{"compound": "gaseous (di-sec-butylamino)silane (SiH3(NsBu2))", "system": "C atom (bonded to H, N and 2 C; one of 2 alike), isolated molecule", "method": "HSE06 ΔSCF on r²SCAN+rVV10 geometries", "core-level C 1s binding energy (from the vacuum level, calibrated to one measured line) [eV]": 291.20, "core-level C 1s binding-energy shift (relative to C bonded to 4 H in gaseous CH4) [eV]": 0.36}
{"compound": "β-Si3N4(0001) with 6.0 NH2 and 6.0 NH per nm²", "system": "band of the rock of CH3 bonded to N (the highest in wavenumber of 3 such; 3 modes per cell) at the reacting site after the step N-H* + Hf(NMe2)4 → N-Hf(NMe2)3* + HNMe2, 1.5 nm² cell", "method": "rev-vdW-DF2", "remark": "such values missed their lab check in r2SCAN+rVV10; the product may have lower forms", "harmonic wavenumber (intensity-weighted mean) [cm-1]": 1221}